Calculated properties

| formula | space group | system | functional | result |
|---|---|---|---|---|
| Ca2PF | Pmmn | at 300 K | DFT-r2SCAN | lattice thermal conductivity κ<sub>L</sub> in the a direction 6.6 W/m·K; lattice contribution to the b-axis thermal conductivity 8.1 W/m·K; LTC along the c-axis 5.3 W/m·K |
| monoclinic CuIn<sub>5</sub>S<sub>8</sub> | #5 | at a temperature of 600 K | DFT-r2SCAN | lattice thermal conductivity κ<sub>L</sub> in the a direction 2.0 W/m·K; lattice contribution to the b-axis thermal conductivity 2.5 W/m·K; LTC along the c-axis 2.0 W/m·K |
| orthorhombic Cs<sub>2</sub>Mn<sub>3</sub>S<sub>4</sub> | #72 | at a temperature of 300 K | r²SCAN+rVV10 | lattice thermal conductivity κ<sub>L</sub> in the a direction 2.3 W/m·K; lattice contribution to the b-axis thermal conductivity 2.0 W/m·K; LTC along the c-axis 1.5 W/m·K |
| cubic VIrGe | #216 | at a temperature of 300 K | DFT-r2SCAN | phonon thermal conductivity (κ<sub>ph</sub>) 33 W/m·K; monoisotopic lattice thermal conductivity 34 W/m·K; κ<sub>lat</sub> (grain size 100 nm) 15 W/m·K; lattice thermal diffusivity (D<sub>lat</sub>) 14 mm²/s; C<sub>V</sub> 2.34 MJ/(m³ K); heat-capacity-weighted anharmonic phonon linewidth as a percentage of frequency 0.33 |
| orthorhombic distrontium cerate (Sr<sub>2</sub>CeO<sub>4</sub>) | #55 | at a temperature of 300 K | DFT-r2SCAN | phonon thermal conductivity (κ<sub>ph</sub>) 6.3 W/m·K; monoisotopic lattice thermal conductivity 6.3 W/m·K; κ<sub>lat</sub> (grain size 100 nm) 4.1 W/m·K; lattice thermal diffusivity (D<sub>lat</sub>) 2.9 mm²/s; C<sub>V</sub> 2.19 MJ/(m³ K); heat-capacity-weighted anharmonic phonon linewidth as a percentage of frequency 2.3 |
| monoclinic Cr<sub>2</sub>VS<sub>4</sub> | #8 | at a temperature of 300 K | DFT-r2SCAN | phonon thermal conductivity (κ<sub>ph</sub>) 12 W/m·K; monoisotopic lattice thermal conductivity 12 W/m·K; κ<sub>lat</sub> (grain size 100 nm) 6.8 W/m·K; lattice thermal diffusivity (D<sub>lat</sub>) 5.2 mm²/s; C<sub>V</sub> 2.21 MJ/(m³ K); heat-capacity-weighted anharmonic phonon linewidth as a percentage of frequency 0.73 |
| orthorhombic Sr<sub>2</sub>MgAs<sub>2</sub> | #36 | at a temperature of 300 K | r²SCAN+rVV10 | lattice thermal conductivity κ<sub>L</sub> in the a direction 3.5 W/m·K; lattice contribution to the b-axis thermal conductivity 2.0 W/m·K; LTC along the c-axis 2.8 W/m·K |
| La2Cl5 | P21/m | at 300 K | r²SCAN+rVV10 | lattice thermal conductivity κ<sub>L</sub> in the a direction 1.8 W/m·K; lattice contribution to the b-axis thermal conductivity 3.7 W/m·K; LTC along the c-axis 2.2 W/m·K |